Calculated properties

otherwise H-covered Si(001)-2×1, with one Sb atom in the nearest like top site that isn't bonded to the site, reaction Cl* + H* → HCl(g) (recombinative desorption) at the two atoms of one dimer (Si-Cl and Si-H), no H on Sb, 2.36 nm² cell by transition-state theory on r2SCAN+rVV10 (remark: this method missed its lab check on barriers; the products lie above the transition state; the saddle may be that of another motion) => log10 of the rate coefficient for crossing the barrier, in s⁻¹, at 400 °C -6.3, log10 of the rate coefficient for crossing the barrier, in s⁻¹, at 600 °C -1.4, log10 of the rate coefficient for crossing the barrier, in s⁻¹, at 800 °C 1.6, log10 of the rate coefficient for crossing the barrier, in s⁻¹, at 1000 °C 3.7
Si(100)-(2×1):H, one H per surface dimer atom, reaction Si-H* + AlMe2(OiPr) → Si-AlMe(OiPr)* + CH4 (ligand exchange on a hydrogen-ended surface), 1.18 nm² cell by transition-state theory on ωB97M-V//r2SCAN+rVV10 with a CCSD(T) cluster correction (remark: not checked against measurements) => log10 of the rate constant in s⁻¹ from the adsorbed state at 100 °C -6.5, log10 of the rate constant in s⁻¹ from the adsorbed state at 200 °C -2.4, log10 of the rate constant in s⁻¹ from the adsorbed state at 300 °C 0.2, log10 of the rate constant in s⁻¹ from the adsorbed state at 400 °C 2.1
LaF3 (0001), ligand transfer F* + BCl3 → Cl* + BFCl2, which hands Cl to a top La atom (originally bonded to 9 F), 1.33 nm² cell by transition-state theory on ωB97M-V//r2SCAN+rVV10 (remark: r2SCAN+rVV10 missed its lab check on barriers; the products lie above the transition state) => log10 of the rate constant (s⁻¹) from the adsorbed state at 150 °C 7.3, log10 of the rate constant (s⁻¹) from the adsorbed state at 250 °C 8.3, log10 of the rate constant (s⁻¹) from the adsorbed state at 350 °C 9.0
a-Al2O3 with 7.2 F/nm², ligand transfer F* + AlCl(CH3)2 → CH3* + AlFCl(CH3), which hands CH3 to a top Al atom (originally bonded to 2 O and 2 F), 1.11 nm² cell by transition-state theory on RPBE//r2SCAN+rVV10 (remark: r2SCAN+rVV10 missed its lab check on barriers; a higher saddle may lie on the way; one patch of a glass that a learned potential made; the products lie above the transition state; the surface is metastable, as it has a lower form) => log10 of the rate constant (s⁻¹) from the adsorbed state at 150 °C 1.5, log10 of the rate constant (s⁻¹) from the adsorbed state at 250 °C 3.6, log10 of the rate constant (s⁻¹) from the adsorbed state at 350 °C 5.1
alpha-cristobalite SiO2 (101) surface, single silanol coverage 4.9 /nm², reaction O-GaMe2* + H2O + H2O → O-GaMe(OH)* + CH4 + H2O (co-reactant's ligand exchange; following O-H* + GaMe3 → O-GaMe2* + CH4; the grafted Ga is bonded to one O and one OH of the surface), 1.63 nm² cell by transition-state theory on RPBE//r2SCAN+rVV10 (remark: r2SCAN+rVV10 missed its lab check on barriers) => log10 of the rate constant in s⁻¹ from the adsorbed state at 100 °C -1.4, log10 of the rate constant in s⁻¹ from the adsorbed state at 200 °C 1.5, log10 of the rate constant in s⁻¹ from the adsorbed state at 300 °C 3.4, log10 of the rate constant in s⁻¹ from the adsorbed state at 400 °C 4.8
Al-substituted bare GaN(10-10) (single Al, nearest same-type top-layer site not bonded to the reaction site), reaction NH3(g) → NH2* + H* (dissociative adsorption; NH2 goes to the Ga atom and H to the N atom) at two bonded surface atoms (bare Ga and bare N), 1.32 nm² cell by transition-state theory on RPBE//r2SCAN+rVV10 (remark: r2SCAN+rVV10 missed its lab check on barriers; a higher saddle may lie on the way; the adsorbed state is at another site) => log10 of the rate constant in s⁻¹ from the adsorbed state at 700 °C 7.8, log10 of the rate constant in s⁻¹ from the adsorbed state at 900 °C 8.7, log10 of the rate constant in s⁻¹ from the adsorbed state at 1100 °C 9.4
TiN(111), with a full layer of NH in the places of the next N, reaction N-H* + MoO2Cl2 → N-MoO2Cl* + HCl (first ligand exchange), 0.93 nm² cell by transition-state theory on RPBE//r2SCAN+rVV10 (remark: r2SCAN+rVV10 missed its lab check on barriers; a lower path may exist; other bonds change too; the path was followed in a higher electronic state) => log10 of the rate constant in s⁻¹ from the adsorbed state at 400 °C 0.2
Ru(0001) with 4.0 F per nm² on its terrace, etch step *RuF + *F → RuF2(g) (the Ru is an adatom, and takes F from the terrace), 1.01 nm² cell by transition-state theory on r2SCAN+rVV10 (remark: not checked against measurements; the products lie above the transition state) => log10 of the rate coefficient for barrier crossing in s⁻¹ at 25 °C 3.4, log10 of the rate coefficient for barrier crossing in s⁻¹ at 250 °C 7.3, log10 of the rate coefficient for barrier crossing in s⁻¹ at 600 °C 9.4
bare W(110), reaction WF6 → WF5* + F* (dissociative adsorption), 1.13 nm² cell by transition-state theory on rev-vdW-DF2//r2SCAN+rVV10 (remark: r2SCAN+rVV10 missed its lab check on barriers; a barrierless path may exist) => log10 of the rate constant in s⁻¹ from the adsorbed state at 100 °C 11.2, log10 of the rate constant in s⁻¹ from the adsorbed state at 200 °C 11.4, log10 of the rate constant in s⁻¹ from the adsorbed state at 300 °C 11.5, log10 of the rate constant in s⁻¹ from the adsorbed state at 400 °C 11.6
β-Si3N4 (0001) surface with NH2 and NH densities of 6.0 and 6.0 nm⁻², respectively, reaction Hf-N-H* + AlMe3 → Hf-N-AlMe2* + CH4 (next cycle's ligand exchange; following N-H* + HfCl4 → N-HfCl3* + HCl and then N-HfCl3* + NH3 → N-HfCl2(NH2)* + HCl and then N-HfCl2(NH2)* + NH3 → N-HfCl(NH2)2* + HCl and then N-HfCl(NH2)2* + NH3 → N-Hf(NH2)3* + HCl; the grafted Hf is bonded to one N and two NH2 of the surface), 1.50 nm² cell by transition-state theory on HSE06-D3(BJ)//r2SCAN+rVV10 (remark: r2SCAN+rVV10 missed its lab check on barriers) => log10 of the rate constant in s⁻¹ from the adsorbed state at 100 °C -4.2, log10 of the rate constant in s⁻¹ from the adsorbed state at 200 °C -0.7, log10 of the rate constant in s⁻¹ from the adsorbed state at 300 °C 1.6, log10 of the rate constant in s⁻¹ from the adsorbed state at 400 °C 3.2
otherwise H-terminated 4H-SiC(000-1) with bilayer steps, reaction SiH2Cl* + H* → SiH2* + HCl(g) (elimination from an adsorbed fragment; the group's Cl leaves with the other site's H, and its Si atom bonds to that site) at an atom of a step's edge and the lower terrace's nearest (Si-SiH2Cl and C-H), 2.62 nm² cell by transition-state theory on ωB97M-V//r2SCAN+rVV10 with a CCSD(T) cluster correction (remark: not checked against measurements) => log10 of the rate coefficient for crossing the barrier, in s⁻¹, at 1100 °C 1.7, log10 of the rate coefficient for crossing the barrier, in s⁻¹, at 1350 °C 3.5, log10 of the rate coefficient for crossing the barrier, in s⁻¹, at 1600 °C 4.8
otherwise clean Si(001)-2×1, with its top layer of Ge, reaction Si2H5* → SiH2* + SiH3* (decomposition of an adsorbed fragment; the group's SiH3 moves to a surface Ge atom that is three or more bonds from its site, and its Si atom bonds to a surface Ge atom that is two bonds from its site) at the two atoms of one dimer (Ge-Si2H5 and Ge-H), 2.36 nm² cell by transition-state theory on r2SCAN+rVV10 (remark: this method missed its lab check on barriers; a lower path may exist; a state with two lone dangling bonds may have a lower, spin-polarized form) => log10 of the rate coefficient for crossing the barrier, in s⁻¹, at 400 °C -3.9, log10 of the rate coefficient for crossing the barrier, in s⁻¹, at 600 °C -0.1, log10 of the rate coefficient for crossing the barrier, in s⁻¹, at 800 °C 2.2, log10 of the rate coefficient for crossing the barrier, in s⁻¹, at 1000 °C 3.9
unrelaxed (coherent) Si0.75Ge0.25(001)-(2×1) layer with the in-plane lattice of Si, −1.0% strain, H-terminated surface, reaction H* + H* → H2(g) (recombinative desorption) at the two atoms of one dimer (Si-H and Ge-H), 2.36 nm² cell by transition-state theory on ωB97M-V//r2SCAN+rVV10 (remark: r2SCAN+rVV10 missed its lab check on barriers; a higher saddle may lie on the way; one random arrangement of the alloy; other bonds change too; the surface rearranged as it relaxed) => log10 of the rate coefficient for crossing the barrier, in s⁻¹, at 400 °C -5.0, log10 of the rate coefficient for crossing the barrier, in s⁻¹, at 600 °C -0.7, log10 of the rate coefficient for crossing the barrier, in s⁻¹, at 800 °C 1.9, log10 of the rate coefficient for crossing the barrier, in s⁻¹, at 1000 °C 3.8
adsorbate-free InP(110), reaction Mg(C5H5)2(g) → MgC5H5* + C5H5* (dissociative adsorption; MgC5H5 goes to the In atom and C5H5 to the P atom) at two top atoms that surface each other across a trough (bare In and bare P), 1.47 nm² cell by transition-state theory on rev-vdW-DF2//r2SCAN+rVV10 (remark: r2SCAN+rVV10 missed its lab check on barriers; a lower path may exist) => log10 k (s⁻¹) for barrier crossing starting from an intermediate, 400 °C 3.5, log10 k (s⁻¹) for barrier crossing starting from an intermediate, 550 °C 5.0, log10 k (s⁻¹) for barrier crossing starting from an intermediate, 700 °C 6.0
Ge(100)-(2×1):H, one H per surface dimer atom, reaction Ge-H* + ZnEt2 → Ge-ZnEt* + C2H6 (ligand exchange on a hydrogen-ended surface), 1.28 nm² cell by transition-state theory on ωB97M-V//r2SCAN+rVV10 (remark: not checked against measurements) => log10 of the rate constant in s⁻¹ from the adsorbed state at 100 °C -6.8, log10 of the rate constant in s⁻¹ from the adsorbed state at 200 °C -2.6, log10 of the rate constant in s⁻¹ from the adsorbed state at 300 °C 0.1, log10 of the rate constant in s⁻¹ from the adsorbed state at 400 °C 2.0
hydroxylated h-La2O3(0001) with 10.0 OH/nm², reaction O-H* + AlMe2(OiPr) → O-AlMe(OiPr)* + CH4 (first ligand exchange), 1.20 nm² cell by transition-state theory on r2SCAN+rVV10 (remark: this method missed its lab check on barriers; a higher saddle may lie on the way) => log10 of the rate constant in s⁻¹ from the adsorbed state at 100 °C 2.1, log10 of the rate constant in s⁻¹ from the adsorbed state at 200 °C 4.3, log10 of the rate constant in s⁻¹ from the adsorbed state at 300 °C 5.7, log10 of the rate constant in s⁻¹ from the adsorbed state at 400 °C 6.7
hydroxylated bixbyite In2O3(111), with 3.4 bridging OH per nm², reaction O-H* + ZnCl2 → O-ZnCl* + HCl (first ligand exchange), 1.78 nm² cell by transition-state theory on ωB97M-V//r2SCAN+rVV10 (remark: r2SCAN+rVV10 missed its lab check on barriers; the products lie above the transition state) => log10 of the rate constant in s⁻¹ from the adsorbed state at 100 °C -15.1, log10 of the rate constant in s⁻¹ from the adsorbed state at 200 °C -8.9, log10 of the rate constant in s⁻¹ from the adsorbed state at 300 °C -4.9, log10 of the rate constant in s⁻¹ from the adsorbed state at 400 °C -2.1
clean GaAs(001)(2×4)-β2, reaction Ga(C2H5)3(g) → Ga(C2H5)2* + C2H5* (dissociative adsorption) at the two atoms of one dimer (bare As and bare As), the dimer is a top one, 2.55 nm² cell by transition-state theory on rev-vdW-DF2//r2SCAN+rVV10 (remark: r2SCAN+rVV10 missed its lab check on barriers) => log10 of the rate constant in s⁻¹ from the adsorbed state at 400 °C 4.3, log10 of the rate constant in s⁻¹ from the adsorbed state at 550 °C 5.8, log10 of the rate constant in s⁻¹ from the adsorbed state at 700 °C 6.9
clean silicon (001) 2×1 surface under an equibiaxial in-plane strain of −1.5%, reaction As (adatom) + Si (top layer) → As (top layer) + Si (adatom) (an adatom's exchange into the top layer), 2.29 nm² cell by transition-state theory on HSE06-D3(BJ)//r2SCAN+rVV10 (remark: not checked against measurements) => log10 of the rate coefficient for crossing the barrier, in s⁻¹, at 400 °C 5.4, log10 of the rate coefficient for crossing the barrier, in s⁻¹, at 600 °C 7.2, log10 of the rate coefficient for crossing the barrier, in s⁻¹, at 800 °C 8.3, log10 of the rate coefficient for crossing the barrier, in s⁻¹, at 1000 °C 9.1
hydrogen-terminated Si(001)-2×1 surface, reaction Sn (second layer) + Si (top layer) → Sn (top layer) + Si (second layer) (direct exchange between the top two layers; the two bonded atoms swap places directly, with no adatom or vacancy to help), 2.36 nm² cell by transition-state theory on HSE06-D3(BJ)//r2SCAN+rVV10 (remark: not checked against measurements) => log10 of the rate coefficient for crossing the barrier, in s⁻¹, at 400 °C -9.0, log10 of the rate coefficient for crossing the barrier, in s⁻¹, at 600 °C -3.7, log10 of the rate coefficient for crossing the barrier, in s⁻¹, at 800 °C -0.3, log10 of the rate coefficient for crossing the barrier, in s⁻¹, at 1000 °C 1.9
amorphous InGaZnO4 with 6.9 OH groups per square nanometer, reaction O-H* + O-Si(SiCl3)Cl2* → (O)2Si(SiCl3)Cl* + HCl (later ligand exchange; following O-H* + Si2Cl6 → O-Si(SiCl3)Cl2* + HCl; the grafted Si is bonded to one O of the surface; SiCl3 = trichlorosilyl), 1.16 nm² cell by transition-state theory on ωB97M-V//r2SCAN+rVV10 (remark: r2SCAN+rVV10 missed its lab check on barriers; may be largely strain; one patch of a glass that a learned potential made) => log10 of the rate coefficient for crossing the barrier, in s⁻¹, at 100 °C 7.9, log10 of the rate coefficient for crossing the barrier, in s⁻¹, at 200 °C 8.9, log10 of the rate coefficient for crossing the barrier, in s⁻¹, at 300 °C 9.6, log10 of the rate coefficient for crossing the barrier, in s⁻¹, at 400 °C 10.0
2×1 reconstruction of the clean Si(001) surface, reaction S (adatom) + Si (top layer) → S (top layer) + Si (adatom) (an adatom's exchange into the top layer), 2.36 nm² cell by transition-state theory on RPBE//r2SCAN+rVV10 (remark: not checked against measurements; a bare dimer is flat rather than buckled in some state; its electronic state is in doubt) => log10 of the rate coefficient for crossing the barrier, in s⁻¹, at 400 °C -0.6, log10 of the rate coefficient for crossing the barrier, in s⁻¹, at 600 °C 2.5, log10 of the rate coefficient for crossing the barrier, in s⁻¹, at 800 °C 4.5, log10 of the rate coefficient for crossing the barrier, in s⁻¹, at 1000 °C 5.9
H-covered Ge(001)-(2×1) with one B atom as the other half of the first atom's dimer, reaction H* + H* → H2(g) (recombinative desorption) at neighbouring atoms of two dimers in one row (Ge-H and Ge-H), no H on B, 2.56 nm² cell by transition-state theory on HSE06-D3(BJ)//r2SCAN+rVV10 with a ωB97M-V cluster correction (remark: r2SCAN+rVV10 missed its lab check on barriers) => log10 of the rate coefficient for crossing the barrier, in s⁻¹, at 300 °C -5.4, log10 of the rate coefficient for crossing the barrier, in s⁻¹, at 400 °C -2.6, log10 of the rate coefficient for crossing the barrier, in s⁻¹, at 500 °C -0.6
otherwise clean Al0.5Ga0.5As(110), reaction H* + H* → H2(g) (recombinative desorption) at two bonded surface atoms (Ga-H and As-H), 1.36 nm² cell by transition-state theory on ωB97M-V//r2SCAN+rVV10 (remark: r2SCAN+rVV10 missed its lab check on barriers; a higher saddle may lie on the way; one random arrangement of the alloy) => log10 of the rate coefficient for crossing the barrier, in s⁻¹, at 400 °C 1.4, log10 of the rate coefficient for crossing the barrier, in s⁻¹, at 550 °C 3.5, log10 of the rate coefficient for crossing the barrier, in s⁻¹, at 700 °C 5.0